[r2SCAN] Y2HfO5 (Cmcm): mean force-constant self-term for Y = 275 N/m, mean force-constant self-term for Hf = 370 N/m, mean force-constant self-term for O = 192 N/m
[r2SCAN] CsReF8 (P4/nmm): mean force-constant self-term for Cs = 30 N/m, mean force-constant self-term for Re = 987 N/m, mean force-constant self-term for F = 188 N/m
[r2SCAN+rVV10] KBaPS4 (Pnma): mean force-constant self-term for K = 19 N/m, mean force-constant self-term for Ba = 77 N/m, mean force-constant self-term for P = 384 N/m, mean force-constant self-term for S = 137 N/m
[r2SCAN] SrCu2Ge2 (I4/mmm): mean force-constant self-term for Sr = 88 N/m, mean force-constant self-term for Cu = 72 N/m, mean force-constant self-term for Ge = 116 N/m
[r2SCAN] AgPtSbO6 (P-31c): mean force-constant self-term for Ag = 144 N/m, mean force-constant self-term for Pt = 691 N/m, mean force-constant self-term for Sb = 453 N/m, mean force-constant self-term for O = 214 N/m
[r2SCAN] tetragonal EuVO4 (I41/amd): mean force-constant self-term for Eu = 191 N/m, mean force-constant self-term for V = 794 N/m, mean force-constant self-term for O = 231 N/m
[r2SCAN+rVV10] Mn2PtS6 (C2/m): mean force-constant self-term for Mn = 203 N/m, mean force-constant self-term for Pt = 342 N/m, mean force-constant self-term for S = 148 N/m
[r2SCAN] chalcopyrite ZnGeP2 (I-42d): mean force-constant self-term for Zn = 119 N/m, mean force-constant self-term for Ge = 217 N/m, mean force-constant self-term for P = 197 N/m
[r2SCAN+U] CaNiSi2O6 (C2/c): mean force-constant self-term for Ca = 132 N/m, mean force-constant self-term for Ni = 202 N/m, mean force-constant self-term for Si = 729 N/m, mean force-constant self-term for O = 322 N/m
[r2SCAN+U] La2CoGeO6 (P21/c): mean force-constant self-term for La = 183 N/m, mean force-constant self-term for Co = 185 N/m, mean force-constant self-term for Ge = 405 N/m, mean force-constant self-term for O = 175 N/m
[r2SCAN+U] BaCe2O4 (Pnma): mean force-constant self-term for Ba = 95 N/m, mean force-constant self-term for Ce = 192 N/m, mean force-constant self-term for O = 97 N/m
[r2SCAN] LiAsF6 (R-3): mean force-constant self-term for Li = 40 N/m, mean force-constant self-term for As = 848 N/m, mean force-constant self-term for F = 192 N/m